DFT results

crystal & symmetry & case & method & remark & result \\
\hline
(101)-oriented MoCr8 surface & I4/mmm, tetragonal & slab thickness = 8.1 Å & DFT-PBEsol & - & density of states within about 0.2 eV of the Fermi energy 1.073 states/eV per atom \\
(11-20)-oriented ScAuIn surface & P-6m2, hexagonal & slab thickness = 11.6 Å & MGGAC & - & density of states within about 0.2 eV of the Fermi energy 0.797 states/eV per atom \\
(001)-oriented CrAl surface & P4/nmm, tetragonal & slab thickness = 11.6 Å & HSEsol & - & density of states within about 0.2 eV of the Fermi energy 0.133 states/eV per atom \\
ScZr5Rh6 & Cmmm & (010) surface, 6.9 Å film & HSEsol & - & density of states within about 0.2 eV of the Fermi energy 0.472 states/eV per atom \\
Co2PdSi2 & P4/mbm & - & r2SCAN-L & - & density of states within about 0.2 eV of the Fermi energy 0.545 states/eV per atom \\
ordered Hf0.8Ti0.2N & I4/m, tetragonal & - & DFT-r2SCAN & - & density of states within about 0.2 eV of the Fermi energy 0.359 states/eV per atom \\
Pd2AuSi4 & R-3m, rhombohedral & - & DFT (LDA) & - & density of states within about 0.2 eV of the Fermi energy 0.293 states/eV per atom \\
(100)-oriented MgY4Te5 surface & I4/m, tetragonal & slab thickness = 9.6 Å & mBEEF & - & density of states within about 0.2 eV of the Fermi energy 0.518 states/eV per atom \\
MnCoPtGa & F-43m, cubic & - & HSEsol & - & density of states within about 0.2 eV of the Fermi energy 0.241 states/eV per atom; spin polarization near EF 10.29 %; largest atomic spin magnetic moment 3.908 Bohr magnetons \\
(100)-oriented Fe8Al2Si surface & C2/m, monoclinic & slab thickness = 10.0 Å & DFT-HSE06 & - & density of states within about 0.2 eV of the Fermi energy 0.313 states/eV per atom; spin polarization near EF -14.25 %; largest atomic spin magnetic moment 3.167 Bohr magnetons \\
SrMgPt2Sn & I-4m2, tetragonal & - & DFT-r2SCAN & - & density of states within about 0.2 eV of the Fermi energy 0.430 states/eV per atom \\
FeNi5 & P4/mmm & (110) surface, 5.2 Å film & SOGGA & - & density of states within about 0.2 eV of the Fermi energy 1.520 states/eV per atom; spin polarization near EF -67.34 %; largest atomic spin magnetic moment 3.048 Bohr magnetons \\
(0001)-oriented Mg3La surface & P6_3/mmc, hexagonal & slab thickness = 7.9 Å & DFT-r2SCAN & doubtful & density of states within about 0.2 eV of the Fermi energy 0.792 states/eV per atom \\
(101)-oriented Ca3La4 surface & I4/mmm, tetragonal & slab thickness = 11.1 Å & BLYP & - & density of states within about 0.2 eV of the Fermi energy 1.570 states/eV per atom \\
WC-type ZrSe & - & - & DFT-HSE06 & - & density of states within about 0.2 eV of the Fermi energy 0.075 states/eV per atom \\
(101)-oriented Mg3PtAu2 surface & P4/mmm, tetragonal & slab thickness = 12.1 Å & r2SCAN+SOC & doubtful & density of states within about 0.2 eV of the Fermi energy 0.321 states/eV per atom \\
NbAu & P4/mmm & - & DFT-r2SCAN & - & density of states within about 0.2 eV of the Fermi energy 0.750 states/eV per atom; average electron speed at the Fermi level 5.932 10⁵ m/s \\
Au2Sn3 & R-3c & - & DFT-PBEsol & - & density of states within about 0.2 eV of the Fermi energy 0.430 states/eV per atom \\
aluminum & I4/mmm, tetragonal & - & DFT-PBEsol & - & density of states within about 0.2 eV of the Fermi energy 0.405 states/eV per atom; average electron speed at the Fermi level 14.57 10⁵ m/s \\
(110)-oriented α-iron disilicide surface & - & slab thickness = 11.4 Å & optB86b-vdW & - & density of states within about 0.2 eV of the Fermi energy 0.368 states/eV per atom \\
YScPt2 & Fm-3m & (110) surface, 9.5 Å film & DFT-HSE06 & - & density of states within about 0.2 eV of the Fermi energy 0.471 states/eV per atom \\
La3RuSn & - & (010)-oriented film, film thickness ~7 Å, plane indexed on the ordered lattice, Lu replacing the outermost La atoms & BEEF-vdW & - & density of states within about 0.2 eV of the Fermi energy 1.108 states/eV per atom \\
(110)-oriented Ba3Ga4Si2 surface & C2/m, monoclinic & slab thickness = 16.2 Å & MS-PBEl & - & density of states within about 0.2 eV of the Fermi energy 0.466 states/eV per atom \\
Mg2Ga & P6_3/mmc, hexagonal & - & optB86b-vdW & - & density of states within about 0.2 eV of the Fermi energy 0.366 states/eV per atom \\
(101)-oriented V8Ru surface & I4/mmm, tetragonal & slab thickness = 8.4 Å & DFT-HSE06 & - & density of states within about 0.2 eV of the Fermi energy 0.818 states/eV per atom \\
(0001)-oriented VAu3 surface & P6_3/mmc, hexagonal & slab thickness = 9.2 Å & DFT-r2SCAN & not the ground state & density of states within about 0.2 eV of the Fermi energy 0.706 states/eV per atom; spin polarization near EF 47.48 %; largest atomic spin magnetic moment 2.636 Bohr magnetons \\
MgAg8In2 & C2/m & (110) surface, 8.1 Å film & DFT-r2SCAN & - & density of states within about 0.2 eV of the Fermi energy 0.306 states/eV per atom \\
(311)-oriented Cu3Au-type TaIr3 surface & - & slab thickness = 3.5 Å & DFT-r2SCAN & - & density of states within about 0.2 eV of the Fermi energy 1.242 states/eV per atom \\
Sc5Sb4S & I4/mmm & (110) surface, 11.4 Å film & SOGGA & - & density of states within about 0.2 eV of the Fermi energy 0.278 states/eV per atom \\
CoPtSi2 & P2_1, monoclinic & - & DFT-PBEsol & - & density of states within about 0.2 eV of the Fermi energy 0.405 states/eV per atom \\
(110)-oriented Ni5As surface & C2/m, monoclinic & slab thickness = 4.1 Å & DFT-PBEsol & - & density of states within about 0.2 eV of the Fermi energy 1.972 states/eV per atom \\
YZrN2 & P4/mmm & - & DFT-r2SCAN & - & density of states within about 0.2 eV of the Fermi energy 0.223 states/eV per atom; average electron speed at the Fermi level 8.957 10⁵ m/s \\